formula & space group & system & theory & remark & result \\
\hline
Sc2NS & P63/mmc & - & AM05 & - & electronic density of states near the Fermi level (within about 0.4 eV) 0.360 states/eV per atom \\
tetragonal SnNbZr & I4/mmm & - & optB88-vdW & - & electronic density of states near the Fermi level (within about 0.4 eV) 0.596 states/eV per atom \\
AlB2-type VB2 & P6/mmm & Mo substituting for V, 1 in 8 & HSEsol & - & electronic density of states near the Fermi level (within about 0.4 eV) 0.264 states/eV per atom \\
hexagonal Pt3Fe & P63/mmc & V_{Pt}^{0} center, 24 atoms/cell & r2SCAN+rVV10 & - & electronic density of states near the Fermi level (within about 0.4 eV) 0.727 states/eV per atom; DOS spin polarization near EF -14.51 %; highest spin magnetic moment among all atomic sites 3.558 μB \\
Ti4C3O & Cmmm & - & r2SCAN+D3(BJ)-ATM & - & electronic density of states near the Fermi level (within about 0.4 eV) 0.307 states/eV per atom \\
tetragonal Sn3GaMg4 & P4/mmm & V_{Sn}^{0} center (site 2 of 2), 32 atoms/cell & PBEsol & doubtful & electronic density of states near the Fermi level (within about 0.4 eV) 0.423 states/eV per atom \\
hexagonal RuY3Mg7 & P63/mmc & Ni_{Ru} center, substituted fraction x = 1/4 & HSE06 & - & electronic density of states near the Fermi level (within about 0.4 eV) 0.552 states/eV per atom \\
V3Ni & Pm-3n & In substituting for Ni, 1 in 8 & LDA & - & electronic density of states near the Fermi level (within about 0.4 eV) 1.358 states/eV per atom \\